Calculated properties

chalcopyrite-type ZnSnSb₂, zinc-site vacancy, growth conditions giving the lowest defect formation energy; r²SCAN+rVV10 with HSE06 band edges (remark: further charges may be stable); E_form at the VBM (q = 0) 1.36 eV; E_form at the VBM (q = -2) 1.55 eV
Mg₂CdSe₃ (#9), (010) face, MgCdSe₂ termination above Mg₂Se₂; r²SCAN+rVV10; half the trace of the surface stress tensor (tensile positive) 0.1 N/m
B₀.₉₆₇Ga₀.₀₃₃P (#186), random mixed crystal; HSE06 hybrid DFT; calculated band gap 1.7 eV
PtCuSn₂ (#164); r2SCAN meta-GGA; DOS at the Fermi level (SOC included) 0.34 per eV per atom
MnSiO₃ clinopyroxene, (010) face, MnO₂ termination above Mn, from the bulk band edges; r²SCAN+U; conduction band minimum below the vacuum level 2.7 eV
Zn₀.₇₅Fe₀.₂₅Cr₂O₄ (#227), random mixed crystal; r²SCAN+U; cell volume per atom 10 Å^3/atom
stannite Ag₂CdSnS₄, sulfur-site vacancy; r²SCAN+rVV10 with HSE06 band edges; emission linewidth at 300 K for hole capture by the +1 charge state 0.26 eV
SiSe₂ (#140), aluminum-for-silicon substitution; DD-RSH-CAM; ε(−/0) − Ev 0.89 eV; Ec − ε(−/0) 2.39 eV
mitrofanovite Pt₃Te₄, neutral tellurium-site vacancy, 6c site (0, 0, 0.29), under Te-rich conditions; r²SCAN+rVV10; defect formation energy without geometry optimisation 2.39 eV; variation of the total magnetic moment 0.0 μ_B
C₁₃H₁₄Cl₂N₂Pb (#11); r²SCAN+rVV10; geometric thickness of one layer (without vdW radii) 4.35 Å; interlayer d-spacing of the bulk 5.44 Å; shortest interlayer contact 2.40 Å
TiGeTe₆ (#12), antimony-for-tellurium substitution, 4i site, fractional coordinates 0.09, 0, 0.12, growth regime where this defect forms most readily; r²SCAN+rVV10 with HSE06 band edges (remark: further charges may be stable); midgap formation energy 0.45 eV
AgAlTeS (#24), (101) face, Ag termination above S, from the bulk band edges; r²SCAN+rVV10; conduction band minimum below the vacuum level 4.2 eV
Mg₂HgTe₃ (#9), nickel-for-magnesium substitution, Wyckoff site 4a, (x, y, z) = (0, 0.08, 0), atomic chemical potentials minimizing the defect formation energy; r²SCAN+rVV10 with HSE06 band edges; midgap formation energy 0.82 eV
Sr₄Mn₃Ge₃O₁₅ (#176), (0001) face, Mn₃O₆ termination above Sr₄Ge₃O₉; r2SCAN meta-GGA; work function 5.4 eV
SrNiGe (#62), (100) face, Ge termination above Sr; r2SCAN meta-GGA; half the trace of the surface stress tensor (tensile positive) 0.0 N/m
CuTi₂O₂(PO₄)₂ (#14); r2SCAN meta-GGA; calculated band gap 1.4 eV
luzonite-type In₀.₂₅Ga₀.₇₅P, antisite phosphorus on the indium sublattice; r²SCAN with HSE06 band edges; ε(+/2+) − Ev 1.13 eV; Ec − ε(+/2+) 0.92 eV; ε(0/+) − Ev 1.26 eV; Ec − ε(0/+) 0.78 eV; ε(−/0) − Ev 1.89 eV; Ec − ε(−/0) 0.15 eV
GdZnIn (#194), (101̄0) face, a half layer of Gd termination above ZnIn; r2SCAN meta-GGA; work function 3.3 eV
CaO2 (C2/c), (111) surface, ending in O over Ca, O and O; r2SCAN meta-GGA; E_surf 0.8 J/m²
Ba₂SrSeO₆ (#225), potassium-for-barium substitution, growth conditions giving the lowest defect formation energy; r²SCAN with HSE06 band edges (remark: further charges may be stable); E_form at the VBM (q = +1) 1.93 eV; E_form at the VBM (q = 0) 1.72 eV; E_form at the VBM (q = -1) 2.57 eV
Ag₂GaAlS₄ (#82), hydrogen in an interstitial position, growth conditions giving the lowest defect formation energy; r²SCAN with HSE06 band edges; midgap formation energy 1.58 eV
B-Ta₂O₅, gold-for-tantalum substitution; HSE06 hybrid DFT; ε(0/+) − Ev 0.95 eV; Ec − ε(0/+) 3.75 eV; ε(−/0) − Ev 2.00 eV; Ec − ε(−/0) 2.70 eV; ε(2−/−) − Ev 2.08 eV; Ec − ε(2−/−) 2.63 eV
LiGeTaO₅ (#15), (001) face, a half layer of LiGeO termination above O, from the bulk band edges; r2SCAN meta-GGA; ionization potential 7.8 eV
BaIr2Si9 (C2/c), (010) surface, ending in half a plane of Si over Ba; r2SCAN meta-GGA; work function 4.6 eV